First-principles data

Formula	Symmetry	Case	Theory	Ionization potential (IP) [eV]
La11Y5O24	C2	(001) surface, ending in LaO2 over LaYO2, LaO2, LaO2, Y2O2, LaO2, LaO2 and La2O, from the bulk band edges	HSE06 hybrid DFT	4.87
Mg₆Ge₂Si	Immm, No. 71	(013)-oriented surface, terminated by 3 Mg over Ge₂Si, from the bulk band edges	r2SCAN meta-GGA	3.23